DFT results

compound  case  method  E_vac − E_CBM [eV]
alpha-bismuth orthoniobate  (121) facet, O-terminated, with O and 2 O beneath, from the bulk band edges  DFT-r2SCAN  3.95